Simulation summary

With scalar-relativistic PBE0, we obtain for an isolated pair of neutral Br atoms (lowest electronic state found, head-on collision, by centre-of-mass energy) (remark: not checked against measurements) a distance of closest approach (at 1000 eV) of 0.616 Å and a distance of closest approach (at 3000 eV) of 0.4309 Å.